Simulation summary

Q: What does hybrid DFT (HSE06) give for a native O interstitial (Oᵢ) in monoclinic hafnium oxide (net spin 1 μB at charge -1 and 0 μB at charge -2) (remark: one charge is never the lowest (negative U); the host also self-traps holes; such barriers missed their lab check, and real ones can be far lower)?
A: The Marcus barrier for hole capture in charge state -2 is 0.02 eV.